Computed values

Crystal & Space group & System & Functional & Remark & Result \\
\hline
gas-phase dissociative electron attachment e⁻ + Ru(C6H6)(cod) → Ru(cod)⁻ + C6H6 & - & cod: 1,5-cyclooctadiene & ωB97M-V//ωB97X-D3(BJ) & not checked against measurements & thermodynamic energy threshold E$_{thr}$ at 0 K 2.47 eV \\
fluorinated In$_2$O$_3$(111) surface of the bixbyite phase at a F coverage of 3.4 nm⁻² & - & reaction In* + PMe3(g) → In(PMe3)* at a top In atom (originally bonded to 3 O and 3 F), 1.78 nm² cell & rev-vdW-DF2//r2SCAN+rVV10 & not checked against measurements; a state may be metastable & reaction energy ΔE for taking up the ligand -1.18 eV \\
chlorinated m-HfO$_2$(-111), Cl areal density 9.2 × 10¹⁴ cm⁻² & - & reaction Hf* + 4 Cl* + 3 Hacac(g) → Hf vacancy + HfCl(acac)3(g) + 3 HCl(g) at a top Hf atom (originally bonded to 4 O and 3 Cl), 1.31 nm² cell & r2SCAN+rVV10 & this method missed its lab check on which materials etch; includes the strain of a crowded layer; may include a rearrangement of the surface & overall reaction energy per atom removed 0.61 eV \\
Si0.5Ge0.5(100)-(2×1), with one H on each dimer atom, after adsorbing 0.8 O per nm² & - & 1.23 nm² cell & rev-vdW-DF2//r2SCAN+rVV10 & a rebuilt layer, which a real surface needn't reach; one random arrangement of the alloy; r2SCAN+rVV10 missed its lab check on level shifts & vacuum-level shift ΔE$_{vac}$ from the unmodified surface, with the slab-interior potential as reference 0.04 eV \\
HfO$_2$:La,F (antipolar Pbca, La = 6.25% of cations, F = 3.12% of anions) & - & stress-free, one quasi-random Hf30La2O62F2 cell & r2SCAN+rVV10 & - & mean Bader charge on La atoms 2.16 e; mean Bader charge on Hf atoms 2.73 e; mean Bader charge on O atoms -1.36 e; mean Bader charge on F atoms -0.81 e \\
CH$_2$C(N)CH$_2$O* + O* → CH$_2$C(N)CHO* + OH* on Cu(111) & - & - & harmonic transition-state theory on RPBE//rev-vdW-DF2 & - & log10 of the forward reaction rate per site in s⁻¹ at unit coverages and 200 °C 4.2; log10 of the forward reaction rate per site in s⁻¹ at unit coverages and 300 °C 5.7; log10 of the forward reaction rate per site in s⁻¹ at unit coverages and 400 °C 6.8; log10 of the backward rate constant in site⁻¹ s⁻¹ at 300 °C and unit coverages -3.4 \\
Ge-doped antipolar orthorhombic Pbca Hf$_{0.5}$Zr$_{0.5}$O$_2$ with 6.25% of the cation sites occupied by Ge & - & clamped to the polar phase's (111) plane at +1% biaxial strain, in its own lowest orientation, one quasi-random Hf15Zr15Ge2O64 cell & DFT (PBEsol) & not checked against measurements & energy above the polar Pca2_1 film 23.4 meV per formula unit \\
amorphous indium zinc oxide (In:Zn = 5:1 in atomic ratio) with interstitial fluorine & - & at a site where it rests at charge -1 as a fluoride ion, with F bonded to In at 2.21 Å, In at 2.32 Å, In at 2.36 Å, Fermi level at the conduction band minimum, against ½F2 & r2SCAN meta-GGA & a learned potential made the glass; not checked against measurements; one site in one model & E$_{form}$, charge state -1 -3.04 eV \\
the reaction PH2* → PH* + H* on Ir(111) & - & - & optB88-vdW//rev-vdW-DF2 & the same calculation in rev-vdW-DF2 missed its lab check & forward activation barrier from the adsorbed reactant 0.30 eV \\
4H-carborundum & P6$_3$mc, hexagonal & Au at an interstitial site & r2SCAN meta-GGA & - & Bader charge on Au for defect charge state q = +1 -0.34 e; Bader charge on Au for defect charge state q = 0 -0.53 e; Bader charge on Au for defect charge state q = -1 -0.21 e \\
NO adsorbed on the Si-terminated NbSi$_2$(10-12) surface & - & - & rev-vdW-DF2 & this method missed its lab check; the surface itself rearranges; some starts fell apart, so it may be short-lived & E$_{ads}$ (negative if bound) -2.87 eV; formation energy relative to NH$_3$(g), H$_2$O(g) and H$_2$(g) 1.34 eV \\
LuPd2Ge & Pnma & r2SCAN structure, axes c < b < a & HSE06 + Boltzmann transport with a constant mean free path & not checked against measurements & orbital contribution to the transverse MR ratio (3-axis avg., B·λ = 100 T·nm) 2.6 %; orbital contribution to the transverse MR ratio (3-axis avg., B·λ = 1000 T·nm) 73 %; three-axis-averaged longitudinal orbital magnetoresistance at Bλ = 100 T·nm 1.3 %; three-axis-averaged longitudinal orbital magnetoresistance at Bλ = 1000 T·nm 22 % \\
Si-substituted ZrO$_2$ with the tetragonal P42/nmc structure and an Si cation fraction of 6.25% & - & clamped to the polar phase's (111) plane at +2% biaxial strain, in its own lowest orientation, one quasi-random Zr30Si2O64 cell & r2SCAN+rVV10 & this method missed its lab check; the tetragonal cell is distorted, and is tetragonal only on average & mean static dielectric constant at fixed strain 30.0; out-of-plane static permittivity at fixed strain, fourfold axis about 55° from the film normal 25.3; lowest principal low-frequency permittivity at constant strain, electronic plus ionic 21.4; intermediate principal static κ at fixed strain 29.0; ε$_{max}$^S (static, largest principal value) 39.5 \\
elemental silicon & - & complex of Cr at an interstitial site and substitutional Al, charge +1, spin 2, about Cs symmetry, nucleus: Si with 3 Si at 2.35 to 2.37 Å, 1 Al at 2.55 Å and 1 Cr at 2.65 Å, 2.65 Å from the atom with the most spin, mean of 2 alike & r2SCAN on HSE06 geometries & - & integrated spin magnetization in the atom's Voronoi volume 0.007 electrons \\
gas-phase abstraction Ru(cymene)(tmm) + CH3 → Ru(cyclo[C(C(CH3)2)CHCHC(CH3)CHCH])(tmm) + CH4 & - & cymene: p-cymene, tmm: trimethylenemethane & transition-state theory with Eckart tunneling on ωB97M-V//ωB97X-D3(BJ) & not checked against measurements & log10 of the ratio of reaction rate to collision rate at 100 °C in the high-pressure limit -8.3; log10 of the ratio of reaction rate to collision rate at 200 °C in the high-pressure limit -7.6; log10 of the ratio of reaction rate to collision rate at 300 °C in the high-pressure limit -7.0; log10 of the ratio of reaction rate to collision rate at 400 °C in the high-pressure limit -6.6 \\
a-InGaZnO (In:Ga:Zn = 2:1:2) & - & O atom (bonded to 2 Ga and 1 Zn; 3.35 Å from the defect) at an O vacancy (charge +2; the missing O was bonded to 1 Ga and 3 Zn; nearest metals Ga at 1.8 Å, Zn at 2.0 Å, Zn at 2.2 Å, Zn at 2.7 Å and In at 3.6 Å) & HSE06 on r2SCAN geometries & such values missed their lab check; a learned potential made the glass & C_Q (e²qQ/h) of ¹⁷O -2.28 MHz \\
non-crystalline In-Zn oxide of metal composition In:Zn = 1:1 & - & O atom (bonded to 3 In; to 4 In without the defect; 3.47 Å from the defect) at an O vacancy (charge 0; the missing O was bonded to 3 In and 1 Zn; nearest metals In at 2.0 Å, In at 2.4 Å, Zn at 2.6 Å, In at 2.8 Å and Zn at 3.4 Å) & LAK on r2SCAN geometries & such values missed their lab check; a learned potential made the glass & C_Q (e²qQ/h) of ¹⁷O 4.59 MHz \\
α-aluminum(III) oxide & - & Nb-on-Al substitution, charge -1, 3 unpaired electrons & r2SCAN meta-GGA & - & Nb off-centering distance d$_{off}$ 0.04 angstrom \\
the aqueous cleavage of the Si-Sn bond of SiH3-SnH3 (a cluster model of SiGeSn) by HF2⁻ & - & 3 further explicit waters, etchant at 1 mol/L, associative path & LC-ωPBE-D3(BJ)/SMD//B3LYP-D4 & this method missed its lab check & Gibbs energy ΔG of the post-reactive complex relative to the reactants at infinite separation (25 °C) -44.6 kJ mol⁻¹ \\
amorphous TiO2 with 4.1 OH per nm² & - & reaction O-H* + Mo(cht)(CO)3 → O-Mo(CO)3(cht·H)* (Mo(cht)(CO)3 = tricarbonyl(cycloheptatriene)molybdenum), 1.46 nm² cell, gas at 10 Pa & transition-state theory on rev-vdW-DF2//r2SCAN+rVV10 & this method missed its lab check on sticking probabilities; one patch of a glass that a learned potential made & Arrhenius E$_a$ of the reaction from the adsorbed state at 250 °C 0.60 eV; lg(k/s⁻¹) for the reaction starting from the adsorbed state, 250 °C 6.1; log10 of the back-reaction rate constant in s⁻¹ at 250 °C 8.1; log₁₀ of the forward reaction rate per surface site (s⁻¹) at 250 °C, back reaction ignored -0.8 \\
a-InGaZnO (In:Ga:Zn = 3:1:2) & - & O atom (bonded to 3 In; to 3 In and 1 Zn without the defect; 2.66 Å from the defect) at an O vacancy holding one H (charge +1; as H on metal; the missing O was bonded to 2 In and 2 Zn; nearest metals Zn at 1.9 Å, In at 2.1 Å, In at 2.9 Å, Zn at 3.1 Å and Ga at 3.1 Å) & LAK on r2SCAN geometries & such values missed their lab check; a learned potential made the glass; the sign means little, as η is near 1 & C_Q (e²qQ/h) of ¹⁷O -3.42 MHz \\
the reaction HI* → H* + I* on Si-terminated Mo3Si(110) & - & - & optB88-vdW//rev-vdW-DF2 & the same calculation in rev-vdW-DF2 missed its lab check & forward activation barrier from the adsorbed reactant 0.11 eV; E$_{TS}$ relative to the gas-phase reactant -0.44 eV \\
interstitial hydrogen in amorphous indium gallium zinc oxide (In:Ga:Zn = 3:2:1) & - & 174-atom sample no. 1 & HSE06 + transition-state theory with r2SCAN prefactors & a learned potential made the glass; the activation energy is too high, to judge by measurements & Arrhenius E$_a$ of defect diffusivity D, charge +1, 100–400 °C 1.23 eV; lg(D$_0$ / cm² s⁻¹), charge state +1, Arrhenius fit over 100–400 °C -1.4 \\
N on O's site in amorphous In-Ga oxide (In:Ga = 1:1) & - & at an O site originally bonded to Ga at 1.82 Å, In at 2.03 Å, Ga at 2.11 Å & HSE06 hybrid DFT & a learned potential made the glass; not checked against measurements, and a related check on crystals missed; the RPA puts such levels lower in energy; one site in one model; includes a lasting rearrangement of the glass & E$_c$ − ε(+/-) 0.74 eV \\